DFT results

monoclinic C13H19NO3 (P21) | r2SCAN+rVV10 | average volume per atom 8 Å³ per atom
monoclinic AlCeK2O12Si4 (C2/c) | r2SCAN+U | average volume per atom 15 Å³ per atom
MgSe (P63/m) | r2SCAN+rVV10 | average volume per atom 31 Å³ per atom
trigonal magnesium nickel manganese fluoride MgNiMnF6 (P-31c) | r2SCAN+U | average volume per atom 12 Å³ per atom